First-principles data

The Zn_Ga-Va_Ga complex in GaN (charge -1, spin 3/2, about C1 symmetry, nucleus: Ga with 4 N at 1.93 to 1.95 Å, 3.86 Å from the atom with the most spin) was studied in r2SCAN on HSE06 geometries, where its e²qQ/h for ⁶⁹Ga equals 10.5 MHz and its spin density integrated over the atom's Voronoi cell equals -0.005 electrons.